Calculated properties

trigonal Pt₃VSe₂Te₆ (P3m1, trigonal)
functional: rVV10
magnetization M: 0.12 μB per atom